{"compound": "La3Ga8", "space_group": "Immm", "method": "r²SCAN", "imaginary part of the interband dielectric function at 0.5 eV": 53, "imaginary part of the interband dielectric function at 0.75 eV": 46, "imaginary part of the interband dielectric function at 1 eV": 29, "imaginary part of the interband dielectric function at 1.25 eV": 30, "imaginary part of the interband dielectric function at 1.5 eV": 34, "imaginary part of the interband dielectric function at 2 eV": 25}
{"compound": "Sr4FeSnO8", "space_group": "P4/mmm, #123", "method": "r2SCAN+U", "unscreened free-carrier plasma energy ħω_p [eV]": 1.59, "minimum principal-axis bare plasma energy ħω_p,min [eV]": 0.02, "first (lowest) plasmon energy [eV]": 1.07, "interband absorption onset energy [eV]": 0.35, "transparency bandwidth above the plasmon resonance [eV]": 1.49, "solar absorptance α_s (opaque) [%]": 83}
{"compound": "Y4InGa12", "space_group": "Im-3m, #229", "method": "r²SCAN", "average atomic basin volume of yttrium from Bader analysis [Å^3]": 16.4, "average atomic basin volume of indium from Bader analysis [Å^3]": 23.4, "average atomic basin volume of gallium from Bader analysis [Å^3]": 20.5}
{"compound": "CaRh3SnSi", "space_group": "P-6m2", "method": "r²SCAN", "modulus of elasticity in shear [GPa]": 62.0, "Young's modulus E [GPa]": 162, "Poisson's ratio": 0.31, "density [g/cm3]": 7.59, "B [GPa]": 133, "universal elastic anisotropy index": 0.28}
{"compound": "Ti2ZnAl", "space_group": "P4/mmm", "method": "r²SCAN", "titanium 3d occupation number per atom": 3.1, "mean energy of the filled titanium 3d states measured from the Fermi level [eV]": -1.63, "zinc 3d occupation number per atom": 9.9, "mean energy of the filled zinc 3d states measured from the Fermi level [eV]": -7.32, "aluminum 3p occupation number per atom": 2.5, "mean energy of the filled aluminum 3p states measured from the Fermi level [eV]": -3.15}
{"compound": "Al17O21N3", "space_group": "P1, #1", "method": "HSE06", "computed VBM–CBM gap [eV]": 5.87}
{"compound": "Hf10Ge7", "space_group": "P-31m", "method": "r²SCAN", "imaginary part of the interband dielectric function at 3 eV": 15, "imaginary part of the interband dielectric function at 5 eV": 11}
{"compound": "Zr5Ga2Bi2", "space_group": "Cmce, #64", "method": "r²SCAN", "unscreened free-carrier plasma energy ħω_p [eV]": 2.28, "minimum principal-axis bare plasma energy ħω_p,min [eV]": 2.05, "first (lowest) plasmon energy [eV]": 16.38, "solar absorptance α_s (opaque) [%]": 50, "T_lum (film thickness 10 nm) [%]": 29, "hyperbolic bandwidth [eV]": 0.00}
{"compound": "Ta2MoSi6", "space_group": "C222, #21", "method": "r²SCAN", "average Ta Bader charge [e]": 0.94, "average Mo Bader charge [e]": 0.28, "average Si Bader charge [e]": -0.36}
{"compound": "Cs2Pt(CN)4Cl2", "space_group": "C2/c, #15", "method": "r²SCAN", "valence-band separation E_v1 − E_v2 [eV]": 0.00}
{"compound": "Cs9Fe2Se7", "space_group": "P2_13, #198", "method": "r2SCAN+rVV10", "energy above the hull (EAH) [meV atom⁻¹]": 0.0, "E_coh per atom [eV atom⁻¹]": 3.20, "density [g/cm3]": 4.46}
{"compound": "Ba2AgZn7", "space_group": "P-4m2", "method": "r²SCAN", "density [g/cm3]": 6.27}
{"compound": "BaAg2SnF8", "space_group": "P2/m", "method": "r²SCAN", "EFG V_zz (Ag) [×10²¹ V/m²]": 10.6, "η of the EFG at Ag": 0.21, "EFG V_zz (Ba) [×10²¹ V/m²]": -15.3, "η of the EFG at Ba": 0.52, "magnitude of e²qQ/h at the Ba site [MHz]": 87.3, "highest Ba NQR frequency [MHz]": 45.6}
{"compound": "GeO2N", "space_group": "Pm, #6", "method": "r2SCAN+rVV10", "d_NN(N–N) [Å]": 1.09, "shortest Ge–O distance [Å]": 1.75}
{"compound": "Na3AsSe4", "space_group": "I-43m, #217", "method": "r2SCAN+rVV10", "m_e* (DOS) [m₀]": 0.48, "N_C (300 K) [cm^-3]": 8.2e+18, "E_CB2 − E_CB1 [eV]": 2.75, "hole mass [m₀]": 1.2, "valence-band density-of-states effective mass [m₀]": 2.2, "valence-band effective DOS at 300 K [cm^-3]": 8.5e+19}
{"compound": "KIr2As2", "space_group": "I4/mmm, #139", "method": "r²SCAN", "reflectivity (450 nm) [%]": 42, "reflectivity (550 nm) [%]": 40, "reflectivity (633 nm) [%]": 36, "reflectivity (650 nm) [%]": 35}
{"compound": "Ba2PtAu3", "space_group": "Pmm2", "method": "r²SCAN", "partial DOS of Ba 5d states at E_F per eV and Ba atom": 0.33, "partial DOS of Pt 5d states at E_F per eV and Pt atom": 0.29, "partial DOS of Au 5d states at E_F per eV and Au atom": 0.074}
{"compound": "Tl5Se2Br", "space_group": "I4/mcm, #140", "method": "r2SCAN+rVV10", "valence-band separation E_v1 − E_v2 [eV]": 0.15}
{"compound": "Sc2CoAs", "space_group": "P2_1/m, #11", "method": "r²SCAN", "shortest Co–As distance [Å]": 2.49, "shortest Sc–Co distance [Å]": 2.61}
{"compound": "MgZr2In3", "space_group": "Cmmm", "method": "r²SCAN", "ΔE_f [eV atom⁻¹]": -0.40}
{"compound": "Rb2MgZnF6", "space_group": "Fm-3m, #225", "method": "r²SCAN", "m_e* (DOS) [m₀]": 0.52, "N_C (300 K) [cm^-3]": 9.3e+18, "E_CB2 − E_CB1 [eV]": 3.50, "hole mass [m₀]": 11, "valence-band density-of-states effective mass [m₀]": 28, "valence-band effective DOS at 300 K [cm^-3]": 3.7e+21}
{"compound": "MgMnVO4", "space_group": "C2221", "method": "HSE06", "highest Mn on-site moment magnitude within atom-centered spheres [Bohr magnetons]": 4.03, "highest V on-site moment magnitude within atom-centered spheres [Bohr magnetons]": 0.83}
{"compound": "NaInF3", "space_group": "C2/m, #12", "method": "r2SCAN+SOC", "spin splitting of the valence band [meV]": 0.00, "k-linear spin-splitting coefficient of the valence band [eV Å]": 0.00, "spin-orbit-induced spin splitting in the conduction band [meV]": 0.00, "conduction band spin splitting parameter α_c [eV Å]": 0.00}
{"compound": "Tl2OsCl4F2", "space_group": "C2/m, #12", "method": "r2SCAN+rVV10", "ΔE_f [eV atom⁻¹]": -1.34}